Computed values

monoclinic Ga5Al3As4Sb4 [#8], neutral Al monovacancy (V_Al) (site 3 of 3), 32-site supercell, all Δμ = 0 relative to the elemental phases by r2SCAN (remark: doubtful) → ΔE_f 3.23 eV
cubic Sr2MoAlO6 (strontium molybdenum aluminum oxide) [#225], neutral Sr monovacancy (V_Sr), 40-site supercell, all Δμ = 0 relative to the elemental phases by LDA (remark: doubtful: it includes the strain energy of another functional's geometry) → ΔE_f 4.68 eV
tetragonal V2S (vanadium sulfide) [#129], neutral S monovacancy (v_S), 24-atom supercell, V-rich conditions by MACE-MPA-0 (machine-learned potential) (remark: doubtful: it includes the strain energy of another functional's geometry) → ΔE_f 0.90 eV
monoclinic In5P2As2Sb [#8], neutral interstitial H atom (H_i), 30-site supercell, all Δμ = 0 relative to the elemental phases by r2SCAN → ΔE_f 1.57 eV
tetragonal Zr-Pt-Pd compound ZrPtPd2 [#123], neutral Pd-on-Zr antisite (Pd_Zr), 32-site supercell, all Δμ = 0 relative to the elemental phases by SCAN+rVV10 (remark: doubtful: it includes the strain energy of another functional's geometry) → ΔE_f 3.55 eV
SrAg5 [F-43m], neutral Ag vacancy (16-fold site), 24-atom cell, Ag-rich by MACE-MPA-0 (machine-learned potential) → ΔE_f 0.61 eV
YAuO2 [R-3m], neutral Au vacancy, 28-atom cell, from the pure elements by HSE06 (remark: doubtful: it includes the strain energy of another functional's geometry) → ΔE_f 1.79 eV
Ba2ZnGa4Ge3 [P-4m2], neutral Ba vacancy, 30-atom cell, from the pure elements by r2SCAN (remark: doubtful) → ΔE_f 3.06 eV